Computed values

| Compound | Space group | Case | Method | Remark | Result |
|---|---|---|---|---|---|
| TiAuZn2 | P4/mmm | - | r²SCAN+rVV10 | doubtful: it includes the strain energy of another functional's geometry | formation energy from the elements -0.3 eV atom⁻¹ |
| Mg2BiAsP2 | P1 | - | DFT (PBEsol) | doubtful | static k value 22 |
| Sr2CAs2ClBr | Cm | - | DFT-LDA | - | formation energy from the elements -1.0 eV atom⁻¹ |
| TaNb2C | P63/mmc | - | DFT-LDA | - | calculated VBM–CBM gap 0.0 eV |
| LaLuCN2O2 | P3m1 | - | DFT (PBEsol) | - | electron band mass 0.77 mₑ |
| CaZnBr2 | R-3m | - | r2SCAN meta-GGA | without LO-TO splitting | highest phonon wavenumber at q = 0 (without LO–TO splitting) 233 cm-1 |
| Zr4PtAg | P4/mmm | - | SOGGA | - | DOS within ~0.4 eV of E_F 0.636 states/eV per atom |
| W2TiC2Si | Amm2 | - | DFT (PBEsol) | - | volume 12 A^3/atom |
| AuInS2 | R-3m | - | rMGGAC | doubtful | hole effective mass (harmonic mean over directions) 0.648 mₑ |
| MgGaAlSeSTe2 | P1 | (010) in-plane biaxial strain of +1.5% | r2SCAN meta-GGA | - | unit-cell edge length a 6.010 Å; unit cell dimension b 5.916 Å; lattice parameter c 6.953 Å; mass density 4.020 g/cm^3; average nearest-neighbor distance 2.435 Å; distance from gallium to the furthest atom in its first coordination sphere 2.623 Å |
| In2Al3GaAs4Sb2 | Cm | - | HSE06 hybrid DFT | - | electron band mass 0.08 mₑ |
| Ag2Hf2NbPO10 | C2 | - | r²SCAN+D3(BJ) | - | average ε_∞ 3.814; direction-averaged n(0) 1.953 |
| SrPtZn2Ga | Imm2 | - | DFT (PBEsol) | - | volume 20 A^3/atom |
| Na2TaBiO6 | R3 | (0001) in-plane biaxial strain of +0.8% | DD-r²SCANH | - | calculated VBM–CBM gap 3.2 eV |
| MnAl | P4/mmm | at a pressure of 5 GPa | rVV10 | - | minimum optical phonon frequency ω_min at the Γ point (imaginary modes negative) 348.1 cm-1 |
| W2CSi | Pmm2 | - | HSE06 hybrid DFT | - | minimum optical phonon frequency ω_min at the Γ point (imaginary modes negative) 118.5 cm-1 |
| LaPt4Al3 | R-3m | - | rev-vdW-DF2 | - | DOS within ~0.2 eV of E_F 0.280 states/eV per atom |
| TiNiSi4 | P4/mmm | - | SevenNet-0 (machine-learned potential) | - | C44 49.47 GPa; Poisson's ratio (Hill) 0.378; longitudinal wave speed c_L in a polycrystal 6.775 km s⁻¹; polycrystalline transverse sound velocity 3.005 km s⁻¹; θ_D^el 408.2 K |
| Ca2Cu2Ge2C | C2/m | - | DFT (PBEsol) | - | θ_D^el 367.0 K |
| GeSe2O8 | C2/m | - | PBEsol+D3(BJ) | - | formation energy from the elements -0.8 eV atom⁻¹ |
| MgPb2SnSe4 | C2/m | at a pressure of 2 GPa | M06-HF | - | calculated direct gap E_g,dir 4.699 eV |
| Hf3Rh6Zn2Ga | Immm | at a pressure of 5 GPa | TM | - | volume 15 A^3/atom |
| LiGeP | P3m1 | - | HSE06 hybrid DFT | - | calculated VBM–CBM gap 1.0 eV |
| Ca2CuO4 | I4/mmm | on the lattice of Sr2CuO4 | MACE-MPA-0 (machine-learned potential) | - | minimum optical phonon frequency ω_min at the Γ point (imaginary modes negative) -49.21 cm-1 |
| NaLi2BrI2 | I4/mmm | at a pressure of 3 GPa | DD-r²SCANH | - | calculated VBM–CBM gap 6.8 eV |
| BiSAt | P21/m | - | HSE06 hybrid DFT | - | calculated direct gap E_g,dir 2.315 eV |
| La2ScZrP4 | P2/m | - | HSE06 hybrid DFT | doubtful: it includes the strain energy of another functional's geometry | formation energy from the elements -1.7 eV atom⁻¹ |
| BaZnSnSi2 | I-4m2 | fixed BaZnAlSi2 cell | r2SCAN meta-GGA | - | average nearest-neighbor distance 2.708 Å; mean bond length between the Sn site and its 4 nearest neighbours 2.630 Å |
| Ba3NF3 | P2_1/m | - | HISS+SOC | - | volume 23 A^3/atom |
| RuPd2NiGe2 | P-4m2 | - | SevenNet-l3i5 (machine-learned potential) | - | volume 15 A^3/atom |
| BeHg3S4 | P-43m | - | DFT (PBEsol) | without LO-TO splitting | highest phonon wavenumber at q = 0 (without LO–TO splitting) 481 cm-1 |
| ordered Mo0.5W0.5O2 | P4/mmm | - | SOGGA | doubtful: a missing or small moment may come from starting with too little spin, or none | calculated VBM–CBM gap 0.0 eV |